DFT results

C$_{10}$H$_{12}$N$_{2}$O$_{8}$S$_{2}$ (#2), 2 GPa by r2SCAN+D3(BJ) => cell parameter a 6.738 angstrom, unit cell dimension b 6.455 angstrom, c lattice constant 7.690 angstrom, ρ 1.864 g cm⁻³, mean nearest-neighbour distance 1.182 angstrom, shortest bond length from H to its first coordination sphere 1.036 angstrom